DFT results

YAu(100) (Cmcm), film thickness 11.1 Å by GGA-PBEsol -> work function 3.41 eV
SrMg2Rh2(100) (P4/mbm), film thickness 3.9 Å by rMGGAC (remark: doubtful) -> work function 3.11 eV
Mg3La(0001) (P63/mmc), film thickness 10.5 Å by GGA-PBEsol -> work function 3.30 eV
MgSc2Ir(110) (Fm-3m), film thickness 7.0 Å by HSE -> work function 4.01 eV